First-principles data

## α-cristobalite SiO₂(101) surface with 4.9 single silanol groups per nm², band of the O-H stretch of weakly hydrogen-bonded OH bonded to Si (the higher in wavenumber of 2 such; 3 modes per cell) at the reacting site before the step O-H* + SiMe3Cl → O-SiMe2Cl* + CH4, 1.6 nm² cell
GGA-PBEsol results
remark: not checked against measurements
infrared intensity (per cell, field normal to the surface): 4.5 km/mol